DFT results

Compound; Symmetry; Functional; Remark; Heat of formation [eV atom⁻¹]
Ba2SrIrO6; C2/m; DFT-LDA; doubtful: it includes the strain energy of another functional's geometry; -2.56